{"formula": "amorphous Se0.655As0.22S0.125", "xc": "hybrid DFT (HSE06)", "remark": "a learned potential made the glass", "calculated gap without tail states [eV]": 2.31}
{"formula": "amorphous Te0.32Se0.24As0.22Sb0.22", "xc": "r2SCAN with HSE06's shift", "remark": "a learned potential made the glass", "refractive index at 1550 nm": 4.158}